DFT results

- KCl(100) (Fm$\bar{3}$m)/Cu$_2$ZnSiS$_4$(010) (Pmn2$_1$) heterostructure: r²SCAN+rVV10 with HSE06 band edges valence band lineup (KCl measured from Cu$_2$ZnSiS$_4$) -2.20 eV, conduction band lineup (KCl measured from Cu$_2$ZnSiS$_4$) 1.69 eV
- Si$_2$N$_2$O(110) (Cmc2$_1$)/Sb$_2$Te$_2$Se(0001) (R$\bar{3}$m) heterostructure: r²SCAN+rVV10 with HSE06 band edges valence band lineup (Si$_2$N$_2$O measured from Sb$_2$Te$_2$Se) -1.75 eV, conduction band lineup (Si$_2$N$_2$O measured from Sb$_2$Te$_2$Se) 4.70 eV
- Lu$_2$O$_3$(110) (Ia$\bar{3}$)/Cu$_3$NbSe$_4$(110) (P$\bar{4}$3m) heterostructure: r²SCAN+rVV10 with HSE06 band edges valence band lineup (Lu$_2$O$_3$ measured from Cu$_3$NbSe$_4$) -1.68 eV, conduction band lineup (Lu$_2$O$_3$ measured from Cu$_3$NbSe$_4$) 1.88 eV
- LiH(100) (Fm$\bar{3}$m)/KI(110) (Fm$\bar{3}$m) heterostructure: r²SCAN+rVV10 with HSE06 band edges valence band lineup (LiH measured from KI) 0.926 eV, conduction band lineup (LiH measured from KI) 0.178 eV
- SrO(100) (Fm$\bar{3}$m)/HfZrO$_4$(001) (P2$_1$) [ferroelectric hafnia (100)] heterostructure: r²SCAN+rVV10 with HSE06 band edges valence band lineup (SrO measured from HfZrO$_4$) 1.02 eV, conduction band lineup (SrO measured from HfZrO$_4$) 0.0787 eV
- Fd-3m Ge(110) on Pnma Ca2SiO4(100): r²SCAN+rVV10 with HSE06 band edges valence band lineup (Ge measured from Ca$_2$SiO$_4$) 2.80 eV, conduction band lineup (Ge measured from Ca$_2$SiO$_4$) -2.46 eV
- CaPtF$_6$(01$\bar{1}$2) (R$\bar{3}$)/BiNbO$_4$(010) (Pnna) heterostructure: r²SCAN+rVV10 with HSE06 band edges valence band lineup (CaPtF$_6$ measured from BiNbO$_4$) -3.39 eV, conduction band lineup (CaPtF$_6$ measured from BiNbO$_4$) -2.88 eV
- ZnO(11$\bar{2}$0) (P6$_3$mc)/CuAlS$_2$(101) (I$\bar{4}$2d) heterostructure: r²SCAN+rVV10 with HSE06 band edges valence band lineup (ZnO measured from CuAlS$_2$) -1.48 eV, conduction band lineup (ZnO measured from CuAlS$_2$) -2.09 eV
- R-3m BaSiF6(11-20) on Fm-3m Rb2PtCl6(111): r²SCAN+rVV10 with HSE06 band edges valence band lineup (BaSiF$_6$ measured from Rb$_2$PtCl$_6$) -2.66 eV, conduction band lineup (BaSiF$_6$ measured from Rb$_2$PtCl$_6$) 4.64 eV
- LiF(100) (Fm$\bar{3}$m)/PbS(100) (Fm$\bar{3}$m) heterostructure: r²SCAN+rVV10 with HSE06 band edges valence band lineup (LiF measured from PbS) -5.20 eV, conduction band lineup (LiF measured from PbS) 6.20 eV
- Ar(110) (Fm$\bar{3}$m)/YTaO$_4$(001) (P2/c) heterostructure: r²SCAN+rVV10 with HSE06 band edges valence band lineup (Ar measured from YTaO$_4$) -2.78 eV, conduction band lineup (Ar measured from YTaO$_4$) 2.00 eV
- Fm-3m RbCl(100) on I4/mmm Na2HgO2(001): r²SCAN+rVV10 with HSE06 band edges valence band lineup (RbCl measured from Na$_2$HgO$_2$) -2.27 eV, conduction band lineup (RbCl measured from Na$_2$HgO$_2$) 1.23 eV
- Pnma NaMgF3(010) on P42/mbc SeO2(100): r²SCAN+rVV10 with HSE06 band edges valence band lineup (NaMgF$_3$ measured from SeO$_2$) -0.597 eV, conduction band lineup (NaMgF$_3$ measured from SeO$_2$) 3.99 eV
- Fm-3m MgS(100) on R-3c NaNO3(10-14): r²SCAN+rVV10 with HSE06 band edges valence band lineup (MgS measured from NaNO$_3$) 2.67 eV, conduction band lineup (MgS measured from NaNO$_3$) 1.37 eV
- NdOBr(001) (P4/nmm)/CdTe(100) (F$\bar{4}$3m) heterostructure: r²SCAN+rVV10 with HSE06 band edges (remark: 4f levels left out) valence band lineup (NdOBr measured from CdTe) -2.86 eV, conduction band lineup (NdOBr measured from CdTe) 1.35 eV
- Fd-3m ZnGa2O4(110) on Fd-3m ZnRh2O4(110), fit 2: r²SCAN+rVV10 with HSE06 band edges valence band lineup (ZnGa$_2$O$_4$ measured from ZnRh$_2$O$_4$) -1.81 eV, conduction band lineup (ZnGa$_2$O$_4$ measured from ZnRh$_2$O$_4$) -0.323 eV